Computed values

Formula; Symmetry; Case; Method; Remark; Result
Ba2CoGa; R3m, no. 160; -0.5% uniaxial strain along [11-20]; DFT-r2SCAN; doubtful; mean Fermi velocity ⟨v_F⟩ 1.940 10⁵ m/s
ordered AgInZrTe0.5Se2.5; Pm, no. 6; -; HSE12; -; theoretical band-gap energy 1.1 eV
FeCu2Ga4; I4/mmm, no. 139; -; DFT-PBEsol; -; density of states N(E) averaged over approximately E_F ± 0.2 eV 0.457 states/eV per atom
Mo2GeSi3; Cm; -; MACE-MPA-0 (machine-learned potential); -; B_0 224 GPa
ordered Cs0.5K0.5Br0.5I0.5; R3m, no. 160; -; DFT-PBEsol; -; "softest optical mode frequency at q = 0 (negative if unstable) 53.25 1/cm; mean high-frequency relative permittivity 2.815; n_avg (long-wavelength limit, mean over directions) 1.678; birefringence (n_e − n_o) 0.006"
MnNi5; P-6m2; -; PET-OMat-S (machine-learned potential); -; "elastic modulus C44 60.79 GPa; VRH Poisson's ratio 0.318; polycrystalline longitudinal elastic wave velocity v_l 5.808 km/s; polycrystalline transverse sound velocity 3.002 km/s; Debye temperature from elastic constants 452.8 K"
V2ZnPd5; I4/mmm, no. 139; -; DFT-PBEsol; -; B_0 190 GPa
anticotunnite Li2O; -; +0.5% uniaxial strain along [010]; HISS; -; theoretical E_g (direct) 8.556 eV
Ca4Zr3PbO12; Im-3m, no. 229; -; MACE-MPA-0 (machine-learned potential); -; B_0 151 GPa
Ge3Si3C2; Pmm2; -; rSCAN; -; atomic volume 16 Å³/atom
LuAsS2; Cm, no. 8; -; DFT-PBEsol; without LO-TO splitting; highest optical phonon frequency at Γ 360 1/cm
Ta2Nb4Mo3W3; I4/mmm, no. 139; -; DFT-HSE06; -; atomic volume 17 Å³/atom
Hf2B; R-3m, no. 166; -; DFT-PBEsol; -; softest optical mode frequency at q = 0 (negative if unstable) 43.35 1/cm
alpha-GeTe; -; +0.5% biaxial strain in the (0001) plane; DFT-r2SCAN; -; "strain-induced change in total energy 0.395 meV per atom; direction-averaged in-plane stress σ_ip (positive for tension) 0.449 GPa"
Zr2TiPt3GeSi2; Imm2, no. 44; +2.25% shear strain between [010] and [001]; DFT-r2SCAN; -; "softest optical mode frequency at q = 0 (negative if unstable) 95.31 1/cm; mean high-frequency relative permittivity 15.85; n_avg (long-wavelength limit, mean over directions) 3.981"
ordered ZrW0.5Mo1.5N3; P312, no. 149; -; PET-OMat-S (machine-learned potential); -; atomic volume 11 Å³/atom
Rb4I3BrF4; Amm2, no. 38; +1% uniaxial strain along [001]; DFT-PBEsol; -; atomic volume 29 Å³/atom
Hf2AlC MAX phase; -; -; DFT-r2SCAN; -; softest optical mode frequency at q = 0 (negative if unstable) 54.37 1/cm
BaSc2O2; I4/mmm, no. 139; -; HISS; -; theoretical band-gap energy 0.0 eV
TaMoPd10; C2/m, no. 12; -; DFT-HSE06; -; theoretical band-gap energy 0.0 eV
Zr6RuAlC4; P-6m2, no. 187; -; PET-MAD-S 1.6 (machine-learned potential); -; B_0 157 GPa
ordered Mg0.25Cd0.5Hg0.25S; Pm, no. 6; -; DFT-HSE06; -; theoretical band-gap energy 2.1 eV
NbRh; P2/m, no. 10; at 3 GPa; PET-OMat-S (machine-learned potential); without LO-TO splitting; highest optical phonon frequency at Γ 212 1/cm
NbTa2Mo6; P-31m; -; MS1; -; atomic volume 16 Å³/atom